DFT results

According to RPBE//r²SCAN+rVV10, a neutral As atom on N's site in clean InN(0001) surface with indium adatoms in a (2×2) arrangement (1.30 nm² supercell) (remark: r2SCAN+rVV10 missed its lab check) has a segregation energy from the sixth atomic layer to the second atomic layer (negative if favourable) of -0.97 eV.